First-principles data

* S3TaTeW [P1], W_S^{×} (site 5 of 6), 24-atom cell, from the pure elements: PET-OMAD-S (machine-learned potential) (remark: doubtful: it includes the strain energy of another functional's geometry) defect formation energy 5.03 eV
* Sc2Zn2O5 [R3m], neutral O vacancy (site 5 of 5), 36-atom cell, from the pure elements: r2SCAN+rVV10 defect formation energy 5.63 eV
* TiCoNi2Si2 [P21/m], neutral Ti-on-Si antisite (7-fold site), 24-atom cell, from the pure elements: HSE06 (remark: doubtful: it includes the strain energy of another functional's geometry) defect formation energy 1.13 eV
* orthorhombic BrTl, V_Br^{×}, 24-atom cell, Br-rich: vdW-DF-cx defect formation energy 3.41 eV
* NbPt2Ru [P4/mmm], H_i^{×}, 32-atom cell, from the pure elements: MACE-MPA-0 (machine-learned potential) defect formation energy 0.46 eV
* Al2MoW [P4mm], V_W^{×}, 32-atom cell, from the pure elements: r2SCAN defect formation energy 2.73 eV
* Al5As5GaP [R3], V_As^{×} (site 3 of 3), 24-atom cell, from the pure elements: PET-OMat-S (machine-learned potential) defect formation energy 3.60 eV
* AlIn2Sc3 [P4/mmm], V_Al^{×}, 24-atom cell, from the pure elements: HSE06 (remark: doubtful: it includes the strain energy of another functional's geometry) defect formation energy 2.22 eV
* Cu5Sc4Zr [P4/mmm], V_Zr^{×}, 40-atom cell, from the pure elements: PET-OMat-S (machine-learned potential) defect formation energy 1.90 eV
* Cu4NbPd [F-43m], V_Pd^{×}, 24-atom cell, from the pure elements: OFR2 (remark: doubtful: it includes the strain energy of another functional's geometry) defect formation energy 3.07 eV
* In3MgPd3 [R-3m], Mg_In^{×}, 28-atom cell, from the pure elements: PET-OMat-S (machine-learned potential) defect formation energy -0.47 eV
* TaNb2W3C3 [P3m1], neutral W vacancy (site 1 of 3), 36-atom cell, from the pure elements: PBEsol defect formation energy 3.88 eV
* ScNi2Si [P63/mmc], neutral Sc vacancy, 32-atom cell, from the pure elements: PBEsol defect formation energy 4.28 eV
* Al3B2Ru4 [P4/mmm], Al_B^{×}, 36-atom cell, from the pure elements: r2SCAN+SOC (remark: doubtful: it includes the strain energy of another functional's geometry) defect formation energy 1.53 eV
* Cd3Hg2S8Zn3 [P3m1], V_S^{×} (site 6 of 8), 48-atom cell, from the pure elements: BEEF-vdW (remark: doubtful: it includes the strain energy of another functional's geometry) defect formation energy 3.09 eV
* Rh2Si2U [Fmmm], V_U^{×}, 30-atom cell, from the pure elements: SevenNet-l3i5 (machine-learned potential) defect formation energy 1.92 eV